Computed values

With r2SCAN, we obtain for Mn2Au5 (C2/m, monoclinic) an average atomic basin volume of manganese from Bader analysis of 11.2 Å^3 and an average atomic basin volume of gold from Bader analysis of 19.1 Å^3.